Simulation summary

| Compound | Symmetry | Case | Theory | Computed band gap [eV] |
|---|---|---|---|---|
| strontium europium gold phosphide SrEuAu2P2 | #44 | constrained to the SrCaAu2P2 lattice | DFT (r2SCAN) | 0.00 |